interstitial H in amorphous In-W oxide (In:W = 14:1), charge -1, with H bonded to In at 1.85 Å, In at 2.00 Å, In at 2.44 Å, and 2.29 Å from the nearest O by r2SCAN meta-GGA (remark: a learned potential made the glass; this method's wavenumbers just missed their lab check) => maximum harmonic vibrational wavenumber of H 1525 cm⁻¹, QB(H) -0.48 e